First-principles data

## Ca₃Te₂S in P3̄m1
r2SCAN+rVV10 results
elastic constant (C11): 85.4 GPa
elastic constant (C12): 25.2 GPa
elastic constant (C13): 31.1 GPa
elastic constant (C33): 80.0 GPa
elastic constant (C44): 39.0 GPa
elastic constant (C14): 8.4 GPa

## CrMn₆P₄ in P6̄m2
r2SCAN results
volume: 12.5 Å³/atom

## C₃H₉AsN₆O₄ in P1̄
r2SCAN results
r2SCAN gap without the coupling: 4.67 eV

## Ag₂Se in Pnma
r2SCAN results
bulk over shear modulus: 4.10
longitudinal sound speed: 3.22 km/s
transverse sound speed: 1.38 km/s
mean sound speed: 1.56 km/s
Debye temperature: 170 K
minimum lattice thermal conductivity: 0.45 W/(m K)
lab value: Ag2Se (P212121): Debye temperature = 141 K (298 K)